{"compound": "YMg2Ga3", "space_group": "No. 164", "method": "r²SCAN", "R(450 nm) [%]": 69, "R(550 nm) [%]": 65, "R(633 nm) [%]": 65, "R(650 nm) [%]": 65}